Simulation summary

β-Si₃N₄(0001) surface with 6.0 NH₂ and 6.0 NH groups per nm², N atom (in Cl3H5HfN3Ti; bonded to H, Ti and Hf) of the adsorbed product of the step Hf-N-H* + TiCl4 → Hf-N-TiCl3* + HCl (earlier: HfCl4 binds at N-H and loses Cl as HCl, then NH3 replaces the grafted group's Cl with NH2, releasing HCl (three times)), surface concentration Γ = 0.67 nm⁻²
functional: r2SCAN+rVV10
remark: the product may have lower forms
N-H bond distance: 1.02 Å
N-Ti bond distance: 1.86 Å
N-Hf bond distance: 2.11 Å
z − z(top heavy atom of the adsorbate-free surface): 2.1 Å

gaseous Ag(CNMe), name: (methyl isocyanide)silver
functional: binary-encounter-Bethe (BEB) theory on G0W0 levels//ωB97X-D3(BJ)
remark: not checked against measurements
total EI cross section (50 eV): 13.0 Å²
total EI cross section (70 eV): 13.5 Å²
total EI cross section (100 eV): 13.2 Å²
total EI cross section (200 eV): 10.7 Å²
total EI cross section (500 eV): 6.50 Å²
total EI cross section (1000 eV): 4.00 Å²

Al(CH₃)₂Cl adsorbed on the Al-terminated (001) face of θ-CuAl₂ after iodine preadsorption to 6.8 atoms per nm², 1.46 nm² surface supercell
functional: RPBE//rev-vdW-DF2
remark: the same calculation in rev-vdW-DF2 missed its lab check on clean surfaces
chemisorption or physisorption energy (negative if bound): 0.08 eV

Hf₀.₅Zr₀.₅O₂ with the monoclinic P21/c structure and dual cation substitution by Mg (3.12%) and Ta (6.25%), fully relaxed Zr₁₅Hf₁₄Ta₂MgO₆₄ supercell, one special quasi-random structure
functional: r2SCAN+rVV10
effective coordination number of tantalum: 6.7
d_mean(Ta), bond length: 2.046 Å
effective coordination number of hafnium: 6.7
d_mean(Hf), bond length: 2.126 Å
effective coordination number of zirconium: 6.6
d_mean(Zr), bond length: 2.135 Å

monoclinic zirconium dioxide (P2₁/c, monoclinic), hydrogen–niobium complex (Hᵢ–Nb_Zr), charge -1, spin 1/2, about C1 symmetry, nucleus: Zr with 7 O at 2.07 to 2.27 Å, 3.53 Å from the atom with the most spin
functional: PBEsol on HSE06 geometries
remark: hardly checked against measurements for such a metal; the isotropic part is numerically unsure by about 3 MHz; the isotropic part lacks core polarization
⁹¹Zr Fermi contact term A_iso: -6.20 MHz

bare rutile SnO2(110), C atom (in C3H9Si; bonded to 3 H and Si; C-Si 1.88 Å) of reacted SiMe3Cl (split into C3H9Si (on O) and Cl (on Sn)), coverage 0.78 per nm²
functional: PBEsol ΔSCF on r2SCAN+rVV10 geometries
remark: not checked against measurements; other products may be lower
C 1s XPS chemical shift vs. C bonded to 3 H and one Si in gas-phase TMCS: -0.21 eV

IrO₂ (iridium dioxide) (P4₂/mnm, tetragonal), vacancy-mediated migration of hafnium, on the Ir sublattice, in a pair with one Ir vacancy
functional: RPBE on r2SCAN geometries
remark: not checked against measurements; a structure wasn't relaxed in its final electronic state
solute–vacancy binding energy (positive = attractive): 0.07 eV

reaction Ru(cymene)(chd)* → Ru(chd)* + cymene* on Ru(0001) precovered with 5.7 NH per nm², 1.59 nm² cell, chd: 1,3-cyclohexadiene, cymene: p-cymene
functional: optB88-vdW//rev-vdW-DF2
remark: the same calculation in rev-vdW-DF2 missed its lab check on clean surfaces' barriers; the path may rise further; any barrier to entering the layer is left out; only an estimate, as no saddle converged
ETS − E(gas-phase reactant): -0.38 eV